{"compound": "a-SiO2 surface at a coverage of 4.1 OH/nm²", "system": "band of the O-H stretch of hydrogen-bonded OH bonded to Mo and Si (one mode per cell) at the reacting site before the step O-H* + O-MoOCl3* → (O)2MoOCl2* + HCl (earlier: MoOCl4 binds at O-H and loses Cl as HCl), slab model with a cell area of 1.5 nm²", "method": "rev-vdW-DF2", "remark": "such values missed their lab check in r2SCAN+rVV10; one small patch, and a learned potential made the glass", "ω_harm [cm-1]": 3332}